Simulation summary

substitutional Cl on Co sites at the Σ11 (113)[1$\bar{1}$0] STGB in fluorite CoSi$_{2}$, 1.07 solutes per nm² of boundary by r²SCAN => minimum Cl-Co distance 2.27 Å, minimum Cl-Si distance 2.30 Å, normal expansion relative to the clean grain boundary 0.11 Å